Calculated properties

According to a hydrogen-like model (on r²SCAN's band mass), the Zn(Ag) defect in Ag₂HgGeSeS₃ [Cm] (remark: a hydrogen-like estimate) has a donor ionisation energy (EC − ED) of 0.01 eV and an ionisation energy of the defect's deepest level with respect to the closer band edge of 0.01 eV.

At the r²SCAN, against HSE06's band edges level, the Brᵢ defect in LaAl₃O₆ [C2/c] shows a donor ionisation energy (EC − ED) of 3.78 eV, an acceptor ionization energy of 1.93 eV and an ionisation energy of the defect's deepest level with respect to the closer band edge of 1.93 eV.

According to r²SCAN, against HSE06's band edges, the Asᵢ defect in SnSi₂O₆ [C2/c] has a donor ionisation energy (EC − ED) of 1.51 eV, an acceptor ionization energy of 5.08 eV and an ionisation energy of the defect's deepest level with respect to the closer band edge of 2.29 eV.

According to r²SCAN, against HSE06's band edges, B on C's site in 6H-SiC [P63mc] has a donor ionisation energy (EC − ED) of 2.61 eV and a dopant acceptor ionization energy EA − EV of 1.01 eV.

At the r²SCAN, against HSE06's band edges level, Mn on Ti's site in pre-perovskite PbTiO3 [I4/m] shows a donor ionisation energy (EC − ED) of 3.00 eV, an acceptor ionization energy of 2.20 eV and an ionisation energy of the defect's deepest level with respect to the closer band edge of 1.32 eV.

At the r²SCAN, against HSE06's band edges level, P on O's site in Ag2Zn(CO3)2 [R-3] shows a donor ionisation energy (EC − ED) of 1.70 eV, an acceptor ionization energy of 2.22 eV and an ionisation energy of the defect's deepest level with respect to the closer band edge of 1.43 eV.

At the r²SCAN, against HSE06's band edges level, the Znᵢ defect in wurtzite cadmium telluride [P6₃mc] shows a donor ionisation energy (EC − ED) of 0.57 eV and an ionisation energy of the defect's deepest level with respect to the closer band edge of 0.57 eV.

At the r²SCAN+rVV10, against HSE06's band edges level, the Niᵢ defect in ordered In₀.₇₅Ga₀.₂₅Sb [P4̄3m] shows a donor ionisation energy (EC − ED) of 0.19 eV and an ionisation energy of the defect's deepest level with respect to the closer band edge of 0.19 eV.